Simulation summary

Formula & Space group & Theory & Mixing energy relative to GaAs and GaSb in the F-43m structure [meV atom⁻¹] \\
\hline
cubic ordered GaSb0.25As0.75 & P-43m & CHGNet 0.3.0 (machine-learned potential) & 4.016 \\